When MgBa5S6 (C2/m) is calculated with HSE, the calculated band gap is 3.1 eV. When Rh3Sc2Y (P4/mmm) is calculated with HISS+SOC, the calculated band gap is 0.0 eV. We ran HSE on CaMgS2 (Cmcm) and found that its calculated band gap is 4.0 eV. When rhombohedral FeBiO3 (-1.5% strain along the [0001] axis, no transverse cell relaxation) is calculated with HSE, the calculated band gap is 3.4 eV.